We ran r2SCAN meta-GGA on a platinum–nitrogen defect pair (Pt_Si–N_Si) in diamond cubic Si (net spin 0 μB at charge +1 and 1 μB at charge 0) (remark: one charge is never the lowest (negative U); this method missed its lab check) and found that its (+1/0) defect level above the top of the valence band is 0.35 eV and its (+1/0) defect level below the bottom of the conduction band is 0.43 eV.
When a vacancy–gallium defect pair (V_As–Ga_As) in cubic GaAs (net spin 1 μB at charge 0 and 0 μB at charge -1, in a metastable form at charge -1) is calculated with DD-r2SCAN (remark: such values missed their lab check), the reorganisation energy λ for q = 0, starting at the q = -1 equilibrium geometry is 0.19 eV, the mean number of phonons emitted (Huang–Rhys factor) on relaxing in charge state 0 from the charge -1 geometry is 14, the effective mode energy in charge state 0, one-dimensional 0/-1 configuration coordinate is 13 meV, the reorganisation energy λ for q = -1, starting at the q = 0 equilibrium geometry is 0.21 eV, the mean number of phonons emitted (Huang–Rhys factor) on relaxing in charge state -1 from the charge 0 geometry is 15 and the effective mode energy in charge state -1, one-dimensional 0/-1 configuration coordinate is 13 meV.
We ran r2SCAN meta-GGA on antipolar orthorhombic (Pbca) HfO2 with Ca on 6.25% of the cation sites and compensating vacancies on 3.12% of the O sites (clamped to the polar phase's (111) plane at 0% biaxial strain, in its own lowest orientation, one quasi-random Hf30Ca2O62 cell) (remark: not checked against measurements) and found that its energy difference from the polar Pca2_1 film, E − E_film(Pca2_1) is -16.6 meV per formula unit.
We ran PBEsol ΔSCF on r2SCAN+rVV10 geometries on a Cl atom (in AlCl2; bonded to Al) of the adsorbed product of the step O-H* + AlCl3 → O-AlCl2* + HCl on OH-terminated β-Ga₂O₃(010) with 5.8 terminal and 5.8 bridging hydroxyls per nm² (coverage 0.73 per nm²) (remark: not checked against measurements; the product may have lower forms) and found that its Cl 2p3/2 XPS chemical shift referenced to the Cl atom bonded to Al in the free AlCl₃ molecule is -3.07 eV.
When vacancy-assisted molybdenum migration in V₂N (P3̄1m, no. 162) (on V's site, paired with a vacancy of V) is calculated with PBEsol on r2SCAN geometries (remark: not checked against measurements), the Eb(solute–vacancy), with Eb > 0 for attraction is 0.23 eV.
We ran r2SCAN meta-GGA on S at a vacancy trap on the Mo sublattice of Mo₃Si (Pm3̄n, no. 223) (S next to 6 Mo and 3 Si, including the vacancy's formation, S taken from H2S with release of H2, removed Mo referred to the pure element) (remark: not checked against measurements) and found that its solution energy without ZPE correction is 2.38 eV and its ZPE-corrected solution energy is 2.29 eV.
We ran RPBE//r2SCAN+rVV10 on the ligand transfer F* + B(CH3)3 → CH3* + BF(CH3)2, which hands CH3 to a top Ga atom (originally bonded to 5 F) on (011̄2) GaF₃ at the fivefold site (2.01 nm² cell) (remark: not checked against measurements) and found that its energy of the most stable bound state found, relative to the separated reactants is -0.24 eV and its reaction energy from the most strongly bound state found to the separated products is 0.25 eV.
When N replacing O near the interface of an amorphous HfO₂ layer on amorphous InGa₃Zn₂O₈ (1.5 Å into the amorphous InGa3Zn2O8 from interface 1, at a site bonded to 2 Ga + 1 Hf) is calculated with HSE06 hybrid DFT (remark: one site in one model; a metastable level; the glass itself may hold the carrier; this method missed its lab check), the defect level (0/-1) above EV of a-InGa₃Zn₂O₈ is 2.01 eV, the trap depth below the conduction band of amorphous InGa₃Zn₂O₈, 0/-1 transition is 0.85 eV, the defect level (0/-1) above EV of a-HfO₂ is 1.49 eV and the trap depth below the conduction band of amorphous HfO₂, 0/-1 transition is 4.06 eV.
When C on N's site next to Mg on Si's site in beta-Si3N4 (P63/m) (charge 0, spin 1/2, on the N site with 3 Si at a mean 1.73 Å, about C1 symmetry, nucleus: C with 1 N at 1.53 Å, 2 Si at 1.91 Å and 1 Mg at 2.27 Å, part of the defect and with the most spin) is calculated with r2SCAN on HSE06 geometries, the integrated spin magnetization in the atom's Voronoi volume is 0.668 electrons.
We ran rev-vdW-DF2 on the decomposition of Ni(CO)₄* to Ni(CO)₃* + CO* on Cl-covered Ni/Si-terminated NiSi(111) at 5.2 Cl/nm² (1.16 nm² cell) (remark: this method missed its lab check on clean surfaces' barriers; an adsorbed state may be short-lived; the barrier may be far too high, as the path may not begin at the reactant's lowest pose; the layer rearranges into a higher form than its reference, and a lower one may exist; the search may have missed a lower arrangement of the layer; the barrier may be far too high, as the top wasn't joined to the reactant; no saddle, as the path falls straight to the products) and found that its peak energy of the proposed reaction pathway with respect to the adsorbed reactant is 0.89 eV.
When cyclo[CH(SiCl₂)CHCHCHCH]/C54-TiSi₂(131), Si/Ti termination, axes a < b < c is calculated with r2SCAN+rVV10//rev-vdW-DF2 (remark: the same calculation in rev-vdW-DF2 missed its lab check; some starts fell apart, so it may be short-lived), the formation energy w.r.t. HCl(g) + SiH₄(g) + CH₄(g) + H₂(g) is 2.15 eV.
We ran harmonic transition-state theory on optB88-vdW//rev-vdW-DF2 on the MoSi₂(101̄1) surface reaction SiH₂Br₂* → SiHBr₂* + H* (hexagonal crystal structure, Si-terminated slab) (remark: the same calculation in rev-vdW-DF2 missed its lab check on barriers; the surface itself rearranges; a bond is so stretched that an adsorbate may be little more than its pieces; the saddle is mainly another motion than the bond's breaking; further bonds break past the saddle) and found that its log10 of the backward rate constant in site⁻¹ s⁻¹ at 300 °C and unit coverages is 2.5.
When a nitrogen–magnesium defect pair (N_O–Mg_Al) in corundum (Al₂O₃) (charge +3, spin 1/2, about C1 symmetry, nucleus: O with 1 N at 1.34 Å and 2 Al at 1.90 to 2.10 Å, 1.34 Å from the atom with the most spin) is calculated with PBEsol on HSE06 geometries, the ¹⁷O A_iso is -7.06 MHz, the anisotropic ¹⁷O hyperfine coupling constant b (A∥ = a + 2b) is -30.4 MHz, the ¹⁷O quadrupolar coupling constant CQ is -11.6 MHz and the integrated spin magnetization in the atom's Voronoi volume is 0.172 electrons.
When an O atom (bonded to 3 In; 3.52 Å from the defect) at interstitial H (charge -1; as H on metal; nearest metals In at 1.9 Å, In at 1.9 Å, Ga at 2.3 Å, In at 3.2 Å and Ga at 3.3 Å) in amorphous In-Ga oxide (In:Ga = 2:1) is calculated with LAK on r2SCAN geometries (remark: such values missed their lab check; a learned potential made the glass; usually not the lowest form at this charge), the ¹⁷O NMR quadrupolar coupling parameter C_Q is 4.86 MHz.
We ran HSE06 hybrid DFT on a vacancy–scandium defect pair (V_Al–Sc_Al) in wurtzite AlN (in its lowest form at each charge) (remark: not checked against measurements) and found that its relaxation volume at charge -2, Fermi level at the top of the valence band is 11.3 Å³, its relaxation volume in charge state -2 with the Fermi level at the conduction band minimum is -2.7 Å³, its ∂E^f/∂ε_biax, (001) plane, tensile ε > 0, q = -2, EF = VBM is -580 meV/%, its strain derivative of the defect formation energy for uniaxial stress along [100] (tensile strain positive), charge state -2, EF at the VBM, minimum over defect orientations is -215 meV/% and its max ∂E_form/∂ε for [100] uniaxial stress, tension positive, maximum taken over orientations, charge state q = -2, εF = VBM is -195 meV/%.
When the reaction C2* → 2 C* on Ru/Si-terminated CsCl-type RuSi(110) precovered with 12.3 Si per nm² (0.97 nm² cell) is calculated with harmonic transition-state theory on rev-vdW-DF2 (remark: this method missed its lab check on clean surfaces' barriers; the saddle has no imaginary mode on a rigid slab), the log10 of the backward rate constant in site⁻¹ s⁻¹ at 300 °C and unit coverages is 1.0.
We ran PBEsol ΔSCF on r2SCAN geometries on a Zr atom (bonded to 6 O at 2.03 to 2.31 Å and 1 F at 2.14 Å; bonded to the added F; 3.3 Å into the monoclinic ZrO2(010) from the electrode's outer plane) at F on O's site (2.0 Å into the monoclinic ZrO2(010) from the electrode's outer plane) in a stack of TiN(001)/m-ZrO₂(010)/TiN(001) (+5.5 O/nm²) (remark: atoms' shifts narrowly missed their lab check; one small model of the interface; a final state screened by an electron from the metal, up to 1 eV under the poorly screened one; the oxide's binding energies are probably too high) and found that its Zr 3d binding energy relative to gas-phase ZrF₄ (solid referenced to the Fermi level, gas to the vacuum level) is -8.81 eV.
We ran r2SCAN ΔSCF on r2SCAN+rVV10 geometries on a surface Ti atom (bonded to H and 5 O; 1.0 Å below the adsorbate-free surface's top heavy atom) beside the adsorbed product of the step H2 → H* + H* (H2 dissociates at a bond to H) on bare r-TiO₂(110) (rutile phase) (coverage 0.87 per nm²) (remark: the product may have lower forms; less sure for a transition metal in a compound) and found that its initial-state contribution to the substrate-referenced titanium 2p3/2 binding-energy shift is -0.42 eV.
We ran transition-state theory on RPBE on an isolated Co adatom on Co(0001) with 0.25 ML O (remark: not checked against measurements; the search for paths was incomplete; the added element's arrangement is assumed; the prefactor is assumed, and may be tenfold off) and found that its hopping rate per path in the easiest direction at 25 °C is 440000 s⁻¹, its hopping rate per path in the easiest direction at 100 °C is 1.5e+07 s⁻¹, its hopping rate per path in the easiest direction at 250 °C is 9.2e+08 s⁻¹ and its hopping rate per path in the easiest direction at 400 °C is 9.5e+09 s⁻¹.
When the band of the umbrella of CH3 bonded to Si (2 modes per cell) at the reacting site after the step O-H* + SiMe3(OMe) → O-SiMe2(OMe)* + CH4 on SiO₂(101) (α-cristobalite, 4.9 single silanols/nm²) (1.6 nm² cell) is calculated with r2SCAN+rVV10 (remark: not checked against measurements; the product may have lower forms), the infrared intensity I⊥ (per cell, field perpendicular to the surface plane) is 44 km/mol.
We ran r2SCAN+rVV10 on a supported Ta_5 cluster on a single layer of MoTe₂ (lowest form found, unreacted with the surface) (remark: this method missed its lab check; rests on an intact structure that is metastable against reacting with the surface; the program warned about an electronic state) and found that its per-atom dissociation energy of the supported cluster into isolated adatoms is 2.80 eV and its energy to remove one atom from the cluster as an isolated adatom is 4.06 eV.
We ran PBE0-D3(BJ)//ωB97X-D3(BJ) on an intermediate minimum on the potential energy surface for the gas-phase ligand exchange NbH₂Cl₃ + BH₃ → NbH₃Cl₂ + BH₂Cl (singlet, with both the old and the new bonds) (remark: not checked against measurements) and found that its ΔH(298 K) relative to separated reactants is -110.8 kJ mol⁻¹.
When the pre-reaction complex of the gas-phase protolysis MoCl₅ + CH₃C(O)OH → Mo(CH₃C(O)O)Cl₄ + HCl (doublet) is calculated with r2SCAN-D4//ωB97X-D3(BJ) (remark: not checked against measurements), the ΔH(298 K) relative to separated reactants is -84.5 kJ mol⁻¹.
When Ti-substituted α-Ga₂O₃ (R-3c, 1.56% Ti on the Ga site, 6.5×10²⁰ cm⁻³) (periodic array of neutral dopants, at the undoped r2SCAN lattice, site symmetry 1, no spin-orbit coupling) is calculated with r2SCAN meta-GGA (remark: not checked against measurements; another form is close in energy, and other methods may prefer it; dopant states pin the Fermi level, so the carrier count is an estimate), the doping-induced valence band edge shift (aligned at the host cores) is -0.009 eV, the fraction of spectral weight preserved at the valence band edge is 99 %, the Ti-projected weight of the valence-band edge is 0.1 %, the minority-spin VBM minus majority-spin VBM is 0.001 eV, the CBM shift upon doping, with host-core alignment is 0.051 eV and the Bloch character retained by the conduction band edge is 99 %.